compound  symmetry  case  theory  minimum Bi–In interatomic distance in charge state 0 [Å]  displacement of Bi from the lattice site in charge state 0 [Å]
In4AsP3  P-43m  Bi on P's site, an ordered alloy  r2SCAN+rVV10  2.81  0.00